r2SCAN on HSE06 geometries gives the boron-lithium pair (B_{Al}–Li_{Al}) in Al1 N1 (charge 0, spin 1, about C1 symmetry, nucleus: Al with 4 N at 1.87 to 1.91 Å, 3.03 Å from the atom with the most spin) (remark: the isotropic part lacks core polarization) an isotropic ²⁷Al hyperfine coupling a of -12.9 MHz and an axial ²⁷Al hyperfine coupling b (A∥ = a + 2b) of 0.42 MHz.